In-Ga-Zn oxide (amorphous, 1:1:2 metal atomic ratio), O atom (bonded to 1 Ga and 2 Zn; to 2 Ga and 1 Zn without the defect; 3.57 Å from the defect) at an O vacancy with one H 2.1 Å away (charge -1; as H on metal; the missing O was bonded to 2 Ga and 1 Zn; the metals nearest to the vacant site are Ga at 1.4 Å, Ga at 1.4 Å, Zn at 2.1 Å, In at 3.1 Å and Zn at 3.1 Å)
functional: r²SCAN
remark: such values missed their lab check; a learned potential made the glass; metals trap two of the electrons, and in HSE06 such forms are almost never as stable as charge +1; the sign means little, as η is near 1
oxygen-17 quadrupolar coupling C_Q: -4.49 MHz
ηQ: 0.95

In-Zn-O in the amorphous phase (In:Zn at. ratio 1:1), O atom (bonded to 3 In and 1 Zn; 2.97 Å from the defect) at interstitial H (charge +1; as a hydroxyl; nearest metals In at 2.6 Å, In at 2.7 Å, In at 2.7 Å, In at 2.8 Å and In at 2.9 Å)
functional: HSE06 on r2SCAN geometries
remark: such values missed their lab check; a learned potential made the glass
oxygen-17 quadrupolar coupling C_Q: 2.03 MHz

Ga-Zn-O in the amorphous phase (Ga:Zn at. ratio 5:1), O atom (bonded to 3 Ga; 2.76 Å from the defect) at an O vacancy (charge 0; the missing O was bonded to 3 Ga; nearest metals Ga at 1.6 Å, Ga at 1.6 Å, Ga at 2.9 Å, Zn at 3.7 Å and Ga at 3.7 Å)
functional: LAK on r2SCAN geometries
remark: such values missed their lab check; a learned potential made the glass
oxygen-17 quadrupolar coupling C_Q: 5.02 MHz

In-Ga-Zn oxide (amorphous, 1:2:1 metal atomic ratio), O atom (bonded to 1 Ga and 2 Zn; 2.92 Å from the defect) at interstitial H (charge +1; as a hydroxyl; nearest metals Ga at 2.4 Å, Ga at 2.8 Å, Ga at 2.8 Å, Zn at 2.8 Å and Ga at 2.9 Å)
functional: HSE06 on r2SCAN geometries
remark: such values missed their lab check; a learned potential made the glass; includes a lasting rearrangement of the glass
oxygen-17 quadrupolar coupling C_Q: 5.20 MHz

Ga-Zn-O in the amorphous phase (Ga:Zn at. ratio 2:1), O atom (bonded to 2 Ga and 1 Zn at 1.82 to 2.01 Å), defect-free, melt-quenched sample 4
functional: LAK on r2SCAN geometries
remark: such values missed their lab check; a learned potential made the glass
oxygen-17 quadrupolar coupling C_Q: 4.88 MHz

In-Ga-Zn oxide (amorphous, 5:1:6 metal atomic ratio), O atom (bonded to 2 In and 1 Zn at 1.90 to 2.14 Å), defect-free, melt-quenched sample 5
functional: r2SCAN with semicore states
remark: such values missed their lab check; a learned potential made the glass
oxygen-17 quadrupolar coupling C_Q: 2.73 MHz

In-Ga-Zn oxide (amorphous, 2:1:3 metal atomic ratio), O atom (bonded to 1 In, 1 Ga and 1 Zn; to 2 In and 2 Zn without the defect; 2.69 Å from the defect) at an O vacancy (charge +2; the missing O was bonded to 1 Ga and 2 Zn; nearest metals Zn at 2.0 Å, Ga at 2.4 Å, Zn at 2.7 Å, Zn at 2.8 Å and Ga at 3.3 Å)
functional: r²SCAN
remark: such values missed their lab check; a learned potential made the glass; includes a lasting rearrangement of the glass
oxygen-17 quadrupolar coupling C_Q: 4.37 MHz
ηQ: 0.23

In-Ga-O in the amorphous phase (In:Ga at. ratio 2:1), O atom (bonded to 2 In and 1 Ga; 2.94 Å from the defect) at an O vacancy (charge +2; the missing O was bonded to 2 In and 1 Ga; nearest metals Ga at 2.0 Å, In at 2.0 Å, In at 2.5 Å, In at 3.4 Å and In at 3.4 Å)
functional: LAK on r2SCAN geometries
remark: such values missed their lab check; a learned potential made the glass
oxygen-17 quadrupolar coupling C_Q: 4.55 MHz

glassy Ga2O3, O atom (bonded to 3 Ga; 2.66 Å from the defect) (the lower in coupling of 2 such) at an O vacancy holding one H (charge -1; as H on metal; the missing O was bonded to 3 Ga; nearest metals Ga at 1.5 Å, Ga at 1.8 Å, Ga at 2.2 Å, Ga at 3.3 Å and Ga at 3.4 Å)
functional: HSE06 on r2SCAN geometries
remark: such values missed their lab check; a learned potential made the glass; metals trap two of the electrons
oxygen-17 quadrupolar coupling C_Q: 6.22 MHz

In-Zn-O in the amorphous phase (In:Zn at. ratio 2:1), O atom (bonded to 2 In and 2 Zn at 2.01 to 2.42 Å), defect-free, melt-quenched sample 7
functional: LAK on r2SCAN geometries
remark: such values missed their lab check; a learned potential made the glass
oxygen-17 quadrupolar coupling C_Q: -4.18 MHz

amorphous In-Zn oxide (In:Zn = 1:3), O atom (bonded to 2 In and 2 Zn at 1.97 to 2.24 Å), defect-free, quenched sample 5
functional: r2SCAN with semicore states
remark: such values missed their lab check; a learned potential made the glass
oxygen-17 quadrupolar coupling C_Q: 2.41 MHz

In-Ga-O in the amorphous phase (In:Ga at. ratio 1:2), O atom (bonded to 3 In; to 3 In and 1 Ga without the defect; 2.27 Å from the defect) at an O vacancy (charge 0; the missing O was bonded to 3 In and 1 Ga; nearest metals Ga at 1.8 Å, In at 2.0 Å, In at 2.0 Å, In at 2.8 Å and In at 3.6 Å)
functional: LAK on r2SCAN geometries
remark: such values missed their lab check; a learned potential made the glass
oxygen-17 quadrupolar coupling C_Q: 3.14 MHz

amorphous Ga-Zn oxide (Ga:Zn = 1:1), O atom (bonded to 1 Ga and 3 Zn at 1.86 to 2.04 Å), defect-free, quenched sample 8
functional: LAK on r2SCAN geometries
remark: such values missed their lab check; a learned potential made the glass
oxygen-17 quadrupolar coupling C_Q: -2.76 MHz

In-Ga-Zn oxide (amorphous, 1:1:4 metal atomic ratio), O atom (bonded to 2 In, 1 Ga and 1 Zn; 3.88 Å from the defect) at an O vacancy with one H 3.0 Å away (charge -1; as H on metal; the missing O was bonded to 1 In and 2 Zn; the metals nearest to the vacant site are In at 1.5 Å, Zn at 1.7 Å, Zn at 2.6 Å, Ga at 3.1 Å and Zn at 3.1 Å)
functional: HSE06 on r2SCAN geometries
remark: such values missed their lab check; a learned potential made the glass; metals trap two of the electrons, and in HSE06 such forms are almost never as stable as charge +1; the sign means little, as η is near 1
oxygen-17 quadrupolar coupling C_Q: 2.95 MHz

glassy In2O3, O atom (of a hydroxyl; neighbours In at 2.23 Å (which has 7 O), In at 2.24 Å (6 O), In at 2.52 Å (5 O); H at 0.967 Å; 0.97 Å from the defect) at interstitial H (charge -1; as a hydroxyl; nearest metals In at 2.5 Å, In at 2.7 Å, In at 2.9 Å, In at 2.9 Å and In at 3.1 Å)
functional: r²SCAN
remark: such values missed their lab check; a learned potential made the glass; the structure isn't a minimum in HSE06; it may ionize in a larger cell; metals trap two of the electrons, and in HSE06 such forms are almost never as stable as charge +1
oxygen-17 quadrupolar coupling C_Q: -6.87 MHz
ηQ: 0.45

In-Ga-Zn oxide (amorphous, 1:3:6 metal atomic ratio), O atom (bonded to 2 Ga and 1 Zn; 3.31 Å from the defect) at an O vacancy (charge 0; the missing O was bonded to 1 Ga and 3 Zn; nearest metals Zn at 1.5 Å, Ga at 2.2 Å, Zn at 2.4 Å, Zn at 2.6 Å and Ga at 3.1 Å)
functional: r²SCAN
remark: such values missed their lab check; a learned potential made the glass; it may ionize in a larger cell
oxygen-17 quadrupolar coupling C_Q: 2.98 MHz
ηQ: 0.79